Computed values

crystal	space group	case	method	remark	result
CaEu2UN4	I4/mmm	-	r2SCAN	-	density 8.42 g/cm³; cohesive energy 5.35 eV/atom; states at Fermi level 1.26 per eV per atom
Y₄Th₃O₁₂	P1̄	-	r2SCAN	-	calculated band gap 4.18 eV
TiFe₂Ni	F4̄3m	-	r2SCAN	-	largest atomic moment 3.08 μB; magnetisation 1.25 T; size of the spin polarisation at Fermi level 22 %; lead of parallel spins over the best other order 69 meV per magnetic atom
PbEuCl₄	P4/mmm	-	r2SCAN+U, with Eu²⁺ and U = 5 eV	-	band gap with the 4f electrons by r2SCAN+U 2.27 eV
AgAlSi₂S₆	P4₂/m	-	PBE	-	volume 24.7 Å³/atom
Cs₂CrSe₂	Ibam	-	r2SCAN+rVV10	-	energy of formation -1.11 eV/atom
ZnCoAl₄O₈	F4̄3m	-	r2SCAN+U	-	volume 9.5 Å³/atom
2H-barium nickelate	-	element: Ni	PBEsol+U+V	-	mean U by linear response 9.61 eV; mean V to the ligands by linear response 1.26 eV; d share of the valence-band top by PBEsol+U+V 1 %
Yb₂Y₃P₄	R3̄m	-	r2SCAN	the magnetic order is undecided	largest atomic moment 0.33 μB; magnetisation 0.06 T; size of the spin polarisation at Fermi level 88 %; lead of parallel spins over the best other order 1 meV per magnetic atom
SmSbTe	I4/mmm	-	r2SCAN	-	density 7.50 g/cm³; energy above competing phases 28 meV/atom; states at Fermi level 0.13 per eV per atom
Ra4SrUO8	P1	-	r2SCAN	-	net moment 0.00 μB/atom
Cs₂TeAt₆	Fm3̄m	-	r2SCAN	-	energy of formation -0.80 eV/atom